We ran r2SCAN and r2SCAN+rVV10 on BaZnSe2 (Pnma) and found that its high-frequency dielectric constant is 5.43, its ionic dielectric constant is 6.33, its refractive index is 2.33, its birefringence Δn is 0.077, its sub-bandgap reflectance is 0.160 and its electronic polarizability is 16.5 Å³ per formula unit.